Computed values

| compound | symmetry | method | remark | result |
|---|---|---|---|---|
| Y5Ru2 | C2/c | r²SCAN | - | volume 26.1 Å³ per atom |
| K2NiF4-type CaNdAlO4 | I4mm | an optimally tuned hybrid | 4f levels left out | theoretical band gap 5.52 eV |
| BaPdGe2 | Cmcm | r²SCAN | - | width of the hyperbolic range of photon energy 0.00 eV; chroma C* 7; lightness L* 72; redness a* 3; yellowness b* 6; least plasma energy over polarisations 2.42 eV |
| ScTi3N4 | R-3m | r²SCAN | - | bulk modulus 274 GPa |